Simulation summary

[r2SCAN+rVV10] C14H11O4Rb (C2/c): calculated 1L band gap = 3.85 eV